DFT results

## amorphous Ga-Zn oxide (Ga:Zn = 1:1), O atom (bonded to 1 Ga and 2 Zn; 3.58 Å from the defect) at an O vacancy (charge +2; the missing O was bonded to 2 Ga and 2 Zn; nearest metals Ga at 1.9 Å, Zn at 2.2 Å, Zn at 2.3 Å, Ga at 3.3 Å and Zn at 3.6 Å)
HSE06 on r²SCAN geometries results
remark: such values missed their lab check; a learned potential made the glass; includes a lasting rearrangement of the glass
oxygen-17 quadrupolar coupling C_Q: 4.76 MHz

## hydroxylated m-HfO$_{2}$(-111) with 2.3 terminal and 2.3 bridging OH groups per nm², band of the bend of OH bonded to two Hf (mixed with the antisymmetric Hf-O stretch of O bonded to two Hf; the 4th highest in wavenumber of 4 such; one mode per cell) at the reacting site after the step O-H* + Hf(OMe)4 → O-Hf(OMe)3* + MeOH, lateral cell size 1.3 nm²
DFT (PBEsol) results
remark: such values missed their lab check in r2SCAN+rVV10; the product may have lower forms
band position (harmonic approximation): 818 cm^-1

## bare Ge(100) with asymmetric dimers in a p(2×2) arrangement, reaction H2S → SH* + H* (dissociative adsorption), 1.28 nm² slab cell
r²SCAN+rVV10 results
remark: not checked against measurements
E$_{ads}$ of the unreacted molecule (negative = bound): -0.79 eV
energy change on going from the separated reactants to the product: -1.54 eV
reaction energy at the most stable site found, from separated reactants to product: -1.75 eV

## interstitial H in amorphous In-W oxide (In:W = 14:1), 156-atom sample no. 2
DFT (r2SCAN) results
remark: a learned potential made the glass; the activation energy is too high, to judge by measurements on In-Ga-Zn oxides
minimax barrier for long-range diffusion starting at the lowest-energy site, charge state +1: 1.02 eV